Simulation summary

compound; space group; functional; remark; energy of formation [eV per atom]
LiPbAlP2; Pmmm; r2SCAN; doubtful: it includes the strain energy of another functional's geometry; -0.08